First-principles data

| Compound | Space group | Theory | Remark | Enthalpy of formation [eV/atom] |
|---|---|---|---|---|
| CoIrSb2O8 | P-1 | DFT-LDA | doubtful: it includes the strain energy of another functional's geometry | -1.29 |